First-principles data

When SnTaZrS6 (space group No. 8) is calculated with optPBE-vdW, the formation energy is -1.11 eV per atom.